Calculated properties

wurtzite AlN, Mg_Al-O_N, charge +1, spin 1/2, about Cs symmetry, nucleus: N with 4 Al at 1.89 to 1.90 Å, 2.92 Å from the atom with the most spin, mean of 2 alike / r2SCAN on HSE06 geometries / ¹⁴N nuclear quadrupole coupling constant: 0.42 MHz / Voronoi spin population of the atom: 0.062 electrons
SiN(CH3)2 adsorbate on the Co/Si-terminated CoSi2(110) facet / r2SCAN+rVV10//rev-vdW-DF2 (remark: the same calculation in rev-vdW-DF2 missed its lab check) / E_f (vs. CH4(g), NH3(g), SiH4(g), H2(g)): 0.39 eV
gas-phase conversion of SiBr3Cl to SiBr2Cl2 via protonolysis by HCl with release of HBr / CCSD(T)//ωB97X-D3(BJ) (remark: the same calculation in ωB97M-V missed its lab check on activation energies; its basis overbinds saddles with such heavy atoms, so the barrier is probably too low) / activation enthalpy at 298 K relative to the separated reactants on the singlet surface: 171.1 kJ/mol
amorphous Ga-Zn oxide (Ga:Zn = 5:1), Ga atom (bonded to 4 O; 2.70 Å from the defect) at interstitial H (charge +1; as a hydroxyl; nearest metals Ga at 2.3 Å, Ga at 2.4 Å, Ga at 2.7 Å, Ga at 2.9 Å and Ga at 3.0 Å) / DFT (r2SCAN) (remark: such values missed their lab check; a learned potential made the glass; the sign means little, as η is near 1) / ⁷¹Ga quadrupole coupling C_Q (eQV_zz/h): 12.4 MHz / electric-field-gradient (EFG) asymmetry η: 0.96
rock salt MgO, Sc_Mg-V_O, charge +1, atom: Mg with 5 O at 2.06 to 2.14 Å, 2.1 Å from the defect / PBEsol ΔSCF on r2SCAN geometries (remark: such values missed their lab check, which had only other elements; the frozen core may make Mg's shifts 10 to 20% too large) / Mg 2p core-electron binding energy shift (ΔCEBE) relative to the pristine lattice: 0.08 eV
a single Au adatom on bare monoclinic HfO2(-111) / rev-vdW-DF2 (remark: the same calculation in r2SCAN+rVV10 missed its lab check on metal adatoms) / adatom binding energy relative to the free atom (negative = bound): -1.140 eV
single NbOI2-type layer of NbOClBr placed with Cl at the top and Br at the bottom, in a form with no polar shift, on its own relaxed lattice / DFT (r2SCAN) (remark: not checked against measurements) / energy relative to the polar phase: 24.81 meV per 8-atom cell
gas-phase ligand exchange Ti(CH3)2Cp2 + AlCl3 → Ti(CH3)2CpCl + AlCpCl2 / transition-state theory with Eckart tunneling on PW6B95-D3(BJ)//ωB97X-D3(BJ) (remark: not checked against measurements; a lower saddle may exist) / log₁₀ of the second-order rate constant (cm³ molecule⁻¹ s⁻¹) in the infinite-pressure limit at 100 °C: -18.9 / log₁₀ of the second-order rate constant (cm³ molecule⁻¹ s⁻¹) in the infinite-pressure limit at 200 °C: -18.0 / log₁₀ of the second-order rate constant (cm³ molecule⁻¹ s⁻¹) in the infinite-pressure limit at 300 °C: -17.5 / log₁₀ of the second-order rate constant (cm³ molecule⁻¹ s⁻¹) in the infinite-pressure limit at 400 °C: -17.1
baddeleyite (ZrO2), W_Zr, charge +1, spin 1/2, about C1 symmetry, nucleus: W with 7 O at 1.91 to 2.24 Å, part of the defect and with the most spin / PBEsol on HSE06 geometries / Voronoi spin population of the atom: 0.677 electrons
MgSiO3 with an amorphous structure, one Ar atom, at one cell's bottleneck, in a ring of 2 Mg, 4 Si and 6 O atoms, centred 1.75 Å from the nearest atom of the undisturbed glass, closest contact Ar to O 2.41 Å / r2SCAN+rVV10 (remark: not checked against measurements; a learned potential made the glass) / permeation barrier (highest point on the lowest-barrier path through the glass, relative to the free gas): 3.40 eV / migration barrier from the lowest-energy site to the highest saddle point on the most favorable path through the glass: 2.71 eV / ZPE-corrected minus uncorrected permeation barrier: 0.03 eV
Ge(111), with one H on each top Ge atom, after replacing 4.8 H per nm² by Cl, removal of one surface atom as GeCl2(g), 1.25 nm² cell / HSE06//r2SCAN+rVV10 (remark: not checked against measurements; an upper bound) / lowest-energy removal cost among the sites examined, any ligands taken off the surface: 3.71 eV
gas-phase protonolysis of MeCpPtMe3 by PH3, giving Pt(CH3)3(PH2) and MeCpH, MeCpH: 1-methylcyclopentadiene / ωB97X-D3(BJ) (remark: a species has a lower, rearranged form) / length of the newly formed Pt–P bond in the first product: 2.21 Å / first-product Mayer bond order for the newly created Pt–P bond: 1.19 / charge on Pt in the first product from Hirshfeld population analysis: 0.47 e
4H-SiC in P6_3mc, B_C-Ge_Si, 4H polytype, charge 0, spin 1/2, on the hexagonal site of Si and the quasi-cubic site of C, about C1 symmetry, nucleus: Ge with 3 C at 1.94 to 1.99 Å and 1 B at 2.01 Å, part of the defect, 2.01 Å from the atom with the most spin / hybrid DFT (HSE06) (remark: the isotropic part lacks core polarization) / isotropic ⁷³Ge hyperfine constant: -2.01 MHz / ⁷³Ge anisotropic hf coupling A_aniso (A∥ = A_iso + 2A_aniso): -7.44 MHz
SiO2 in P41212, α-cristobalite structure, in shear on (010) along [100], other stresses relaxed / RPBE / shear stress based on instantaneous area at a shear strain γ of 21%: 5.57 GPa / shear stress based on instantaneous area at a shear strain γ of 24.5%: 6.46 GPa / shear stress based on instantaneous area at a shear strain γ of 28%: 7.34 GPa / shear stress based on instantaneous area at a shear strain γ of 31.5%: 8.25 GPa / shear stress based on instantaneous area at a shear strain γ of 35%: 9.21 GPa / shear stress based on instantaneous area at a shear strain γ of 38.5%: 10.2 GPa
monoclinic (P21/c) ZrO2 with Sr on 6.25% of the cation sites and Ta on 12.5% of the cation sites, stress-free, one quasi-random Zr26Ta4Sr2O64 cell / DFT (LDA) / one third of the trace of the static dielectric tensor at fixed strain: 20.5 / ε_min^S (static, smallest principal value): 16.4 / second-largest principal static permittivity at constant strain: 21.5 / highest principal static relative permittivity at constant strain: 23.4
HF-covered rutile GeO2(110) (3.7 HF/nm², initially bare), 1.07 nm² cell / r2SCAN+rVV10 (remark: from a provisional projection; sensitive to the slab's thickness) / initial mean ICOHP of intact Ge–O backbonds, surface Ge later bonded to 1 added F: -6.25 eV / mean ICOHP of the intact Ge–O back bonds after modification, for surface Ge bonded to 1 added F: -5.54 eV
Rh in Fm-3m, Cu-O pair (Cu on Rh's site and interstitial O), 108-site supercell, 4.20 Å apart, sharing 1 host neighbour, O beside 4 Rh / DFT (r2SCAN) / closest O-Rh contact: 1.92 Å
Ta3N5 in Cmcm, Ag_Ta, on the 8f site with 6 N neighbours at a mean 2.09 Å / DD-RSH-CAM / d_min(Ag–N), q = +4: 2.04 Å / off-center displacement of Ag (charge state +4): 0.15 Å / d_min(Ag–N), q = +2: 2.28 Å / off-center displacement of Ag (charge state +2): 1.59 Å / d_min(Ag–N), q = -3: 2.07 Å / off-center displacement of Ag (charge state -3): 0.13 Å
AlAs (F-43m) with Si on 6.25% of the Al sites (1.4×10²¹ cm⁻³), periodic array of neutral dopants, at the undoped r2SCAN lattice, no spin-orbit coupling / HSE06 on r2SCAN geometries (remark: this method missed its lab check) / calculated host band gap change from the same number of free electrons alone (jellium countercharge, no dopant atoms): -0.069 eV / optical mass of the pristine host at the same free-electron density with compensating jellium: 0.417 m_0 / unscreened ħω_p (undoped host, same electron count, jellium background): 2.13 eV
shorted capacitor of wurtzite Al0.67Sc0.33N (0001) on Pt(111) and under Hf-ended HfN(111), 8 cation planes thick, ordered alloy with zigzag chains of the rarer cation, fcc Pt and rock-salt HfN strained to fit the film, abrupt single-domain model, polarized away from the top interface, planes counted from the interface that the polarization points away from / r2SCAN+rVV10 (remark: not checked against measurements) / out-of-plane polar cation–anion displacement in cation layer 1: 0.54 Å / out-of-plane polar cation–anion displacement in cation layer 2: 0.54 Å / out-of-plane polar cation–anion displacement in cation layer 3: 0.54 Å / out-of-plane polar cation–anion displacement in cation layer 4: 0.54 Å / out-of-plane polar cation–anion displacement in cation layer 5: 0.54 Å / out-of-plane polar cation–anion displacement in cation layer 6: 0.54 Å
hexagonal La2O3, Ge_La-Ge_La, charge -2, on the O site with 4 La at 2.37 to 2.45 Å, atom: O with 1 Ge at 1.83 Å and 2 La at 2.35 to 2.46 Å, part of the defect / r2SCAN ΔSCF (remark: such values missed their lab check) / O 1s core-level shift with respect to the site-averaged pristine bulk value: 0.12 eV / initial-state O 1s binding-energy shift with respect to the O site average in the pristine crystal: 0.04 eV / final-state contribution to the O 1s core-level shift relative to the average over O sites in the perfect crystal: 0.08 eV
aluminum on W sites in the tetragonal WSi2(110) / Ta-terminated WC-type TaN(0001) coincidence interface, most stable site, one solute atom per 0.71 nm², matched at 4:9 surface cells, rotated by 0.2°, TaN strained by 3.1% and 2.3% / DFT (r2SCAN) (remark: an idealized interface, with no sites tried inside the TaN) / solute-to-nearest-Si distance for the Al solute: 2.42 Å / solute-to-nearest-Ta distance for the Al solute: 2.69 Å / solute-to-nearest-W distance for the Al solute: 2.93 Å / net Bader charge of the Al solute: 1.51 e / Voronoi polyhedral volume of the Al solute atom: 14.4 Å³
near-interface N vacancy in Al2SiO5/GaN(0001), 0.8 Å into the GaN from interface 2, the N face, (000-1), of GaN against Al2SiO5 / hybrid DFT (HSE06) (remark: one site in one model; one charge is only metastable; includes a wider rearrangement of the stack; this method missed its lab check) / trap energy E_T − E_V for the +1/0 transition, with respect to the GaN valence band: 3.48 eV / trap energy E_T − E_V for the +1/-1 transition, with respect to the GaN valence band: 3.41 eV / trap energy E_T − E_V for the 0/-1 transition, with respect to the GaN valence band: 3.33 eV
fivefold site of GaF3(01-12), ligand transfer F* + SiCl4 → Cl* + SiFCl3, which hands Cl to a top Ga atom (originally bonded to 5 F; already with 1 Cl in place of as many F), 2.01 nm² cell / r2SCAN+rVV10 (remark: not checked against measurements) / pre-reaction adsorption energy, negative for a bound state: -0.63 eV